Simulation summary

[DFT-r2SCAN] Nb2C (P-3m1): ρ(300 K) = 23 uOhm cm; vs experiment: Nb2C (hcp, P63/mmc): resistivity 65 μΩ cm (298 K)
[DFT-r2SCAN] WC-type vanadium(III) nitride (P-6m2, hexagonal): ρ(300 K) = 20 uOhm cm; vs experiment: VN (Fm-3m): resistivity 85.9 μΩ cm
[DFT-r2SCAN] NbPdSi (Pnma): ρ(300 K) = 77 uOhm cm
[PBEsol+SOC] LaAgSb2 (P4/nmm, tetragonal): ρ(300 K) = 29 uOhm cm